Simulation summary

Within DFT (r2SCAN), the (11-20) surface of CoPd2Ni4 (R3m) (3.9 Å film) is found to have an E_vac − EF of 4.51 eV.
Cs substituting for Na in NaMgLaTeO6 (P21/m) (1 in 4) was studied in DD-r2SCANH, where its calculated widest DOS gap near the Fermi level EF equals 5.498 eV and its calculated energy gap between occupied and unoccupied states equals 5.498 eV.
Ni5SiSe2 (I4/mmm) was studied in r2SCAN+rVV10, where its D_calc equals 7.147 g/cm3, its mean nearest-neighbour distance equals 2.348 Å and its average distance from Si to its 12 nearest neighbors equals 2.456 Å.
Within hybrid DFT (HSE06), the In_{Si} defect (3-fold site) in Yb3Si5 (P31m) (1/15 substitution) (remark: doubtful) is found to have a DOS near EF (about ±0.4 eV) of 0.375 states/eV per atom.
La5In2As (I4/mcm) was studied in DFT (LDA), where its DOS near EF (about ±0.4 eV) equals 0.979 states/eV per atom.
A (010)-oriented surface of GaAl2AsSb2 (Cm) (6.4 Å thick layer) was studied in N12, where its specific surface energy equals 0.54 J m⁻².
Within DFT-PBEsol, a (11-20)-oriented surface of Mg2YPd4Al (R-3m) (6.8 Å thick layer) is found to have a specific surface energy of 1.21 J m⁻².
Ruddlesden-Popper K3Ni2F7 was studied in DFT (r2SCAN) (remark: not the ground state), where its largest atomic spin magnetic moment equals 1.772 Bohr magnetons.
Within DFT-PBEsol, Mg2ScPd3 (P4/mmm) is found to have a DOS near EF (about ±0.4 eV) of 0.448 states/eV per atom.
The Ge_{Pd}^{×} defect (10-fold site) in Ca2Pd6Ge3 (P31m) (supercell size: 33 atoms, reference: pure elements) was studied in DFT-PBEsol, where its E_form equals 0.10 eV.
The Ge_{In} defect in HfCoPtIn (R3m) (1/8 substitution) was studied in hybrid DFT (HSE06), where its DOS near EF (about ±0.4 eV) equals 0.115 states/eV per atom, its total magnetic moment per cell equals 0.007 Bohr magnetons and its largest atomic spin magnetic moment equals 1.867 Bohr magnetons.
Within DFT (r2SCAN), a (11-20)-oriented surface of BeHgS2 (R3m) (9.3 Å thick layer) is found to have a valence band maximum below the vacuum level of 5.92 eV.
Within optB88-vdW, the Bi_{Cu} defect in CuAl2O4 spinel (1/4 substitution) is found to have a DOS near EF (about ±0.4 eV) of 0.448 states/eV per atom, a spin polarization ratio near the Fermi energy of -50.65 %, a total magnetic moment per cell of 1.806 Bohr magnetons and a largest atomic spin magnetic moment of 0.492 Bohr magnetons.
Within DFT-PBEsol, a (010)-oriented surface of Fe4Co3PtNi2 (Amm2) (5.4 Å thick layer) is found to have a magnetization M of 1.81 μ_B/atom.
Within mBEEF, the Mg_{Ge} defect in A15 V3Ge (Pm-3n) (1/8 substitution) is found to have a DOS near EF (about ±0.4 eV) of 1.213 states/eV per atom.
A (110)-oriented surface of NbRuCu (I4mm) (11.4 Å thick layer) was studied in HISS, where its E_vac − EF equals 4.60 eV.
Within DFT-PBEsol, a (10-11)-oriented surface of Sn4SbP2 (R-3m) (3.5 Å thick layer) is found to have a specific surface energy of 0.63 J m⁻².
Within DFT (r2SCAN), a (010)-oriented surface of AgCu6 (Immm) (5.2 Å thick layer) is found to have an E_vac − EF of 4.41 eV.
BaAl2S4 (P4/nbm) was studied in r2SCAN0, where its calculated bandgap energy equals 5.90 eV. Experimentally, BaAl2S4 (cubic, Pa-3) has a band gap of 4.1 eV.
The Se_{Cl} defect (site 1 of 2) in Na2PbMnCl6 (R3) (1/24 substitution) was studied in DFT (r2SCAN), where its total magnetic moment per cell equals 19 Bohr magnetons and its largest atomic spin magnetic moment equals 4.566 Bohr magnetons.
Within DFT-PBEsol, a (11-20)-oriented surface of AgCl (R3m) (8.4 Å thick layer) is found to have a CBM depth below vacuum of 4.82 eV. In experiments on AgCl (Fm-3m), the electron affinity is 3 eV.
A (11-20)-oriented surface of LiBa2AgP2 (P-6m2) (8.9 Å thick layer) was studied in hybrid DFT (HSE06), where its mean nearest-neighbour distance equals 2.698 Å, its extent of the slab's atomic coordinates along the surface normal equals 6.795 Å and its separation of the closest pair of atoms equals 2.361 Å.
The Ag_{Cu} defect (site 2 of 2) in Cu2ZnSiS4 (Pc) (1/8 substitution) was studied in DFT-PBEsol, where its substitution energy equals 0.52 eV.
Within DFT (r2SCAN), BaSr2RhO5 (Immm) is found to have a cell length a of 3.842 Å, a b lattice parameter of 5.985 Å, a unit-cell parameter c of 11.82 Å, a D_calc of 6.056 g/cm3, a mean nearest-neighbour distance of 2.214 Å and a separation of the closest pair of atoms of 1.921 Å.
I substituting for S (site 3 of 5) in Hf3S5Te (P3m1) (1 in 20) was studied in r2SCAN+D3(BJ), where its substitution energy equals 1.18 eV.
Within MVS, a (001)-oriented surface of TiV3 (Cmcm) (6.3 Å thick layer) is found to have an E_vac − EF of 4.83 eV.
Within PET-OMat-S (machine-learned potential), Mg3Zn2 (Immm) is found to have a V/N of 19.6 Å^3/atom.
A (0001)-oriented surface of WPt3 (P6_3/mmc) (9.2 Å thick layer) was studied in r2SCAN+D3(BJ)+SOC, where its specific surface energy equals 2.40 J m⁻².
Pb6S4SeTe (Cm) was studied in DFT (LDA), where its calculated widest DOS gap near the Fermi level EF equals 0.793 eV and its calculated energy gap between occupied and unoccupied states equals 0.793 eV.
The Cl_{S} defect in WMoSSe3 (Pmm2) (1/8 substitution) was studied in DFT-PBEsol (remark: doubtful), where its total magnetic moment per cell equals 0.000 Bohr magnetons and its largest atomic spin magnetic moment equals 0.000 Bohr magnetons.
Within hybrid DFT (HSE06), the (110) surface of Ca2Cr3O8 (C2/m) (15.3 Å film) (remark: doubtful: the cells may be in different spin or electronic states, so their differences needn't come from the stated change) is found to have a largest atomic spin magnetic moment of 2.368 Bohr magnetons.
WPt2 (Immm) was studied in SevenNet-l3i5 (machine-learned potential), where its formation enthalpy equals -0.37 eV/atom.